DFT results

1. BiCuAg (space group I4/mmm): MS-PBEl enthalpy of formation 0.10 eV per atom
2. Al2Rh3Ir3 (space group Pmmm): r2SCAN enthalpy of formation -0.42 eV per atom
3. ZnCdSr2O2S2 (space group P3m1): LAK enthalpy of formation -2.06 eV per atom
4. Pd3Hf2Si4 (space group P-3m1): AM05 enthalpy of formation -0.36 eV per atom
5. In4SbSe3 (space group I4/mmm): PBEsol enthalpy of formation -0.36 eV per atom
6. BaNaAs (space group P-62m): LDA (remark: doubtful: it includes the strain energy of another functional's geometry) enthalpy of formation -0.91 eV per atom
7. Cu7Ni3 (space group Cm): r2SCAN enthalpy of formation 0.04 eV per atom
8. CrV2Si6 (space group C222): r2SCAN enthalpy of formation -0.37 eV per atom